Simulation summary

supported Fe4 cluster on the bare (10-10) facet of ZnO in the wurtzite (B4) structure, minimum-energy configuration found, non-reacted with the surface by rev-vdW-DF2 (remark: the same calculation in r2SCAN+rVV10 missed its lab check; rests on an intact structure that is metastable against reacting with the surface; the flat form isn't level) → dissociation energy for loss of one atom as an isolated adatom 1.23 eV, splitting energy into 2-atom + 2-atom adsorbed clusters 1.97 eV
cluster of 6 silver atoms on a silanized, (101)-oriented α-cristobalite SiO2 substrate with 2.4 trimethylsilyloxy and 2.4 OH groups per square nanometre, minimum-energy configuration found, non-reacted with the surface by rev-vdW-DF2 (remark: the same calculation in r2SCAN+rVV10 missed its lab check; an atom lies within the surface; may include a change of the surface itself; includes the cost of raising sunken adatoms to the surface; the program warned about an electronic state) → dissociation energy for loss of one atom as an isolated adatom 2.03 eV
Re_3 on hydroxylated α-Al2O3(0001) (15.3 bridging OH nm⁻²), minimum-energy configuration found, non-reacted with the surface by rev-vdW-DF2 (remark: the same calculation in r2SCAN+rVV10 missed its lab check; may include a change of the surface itself) → dissociation energy for loss of one atom as an isolated adatom 4.44 eV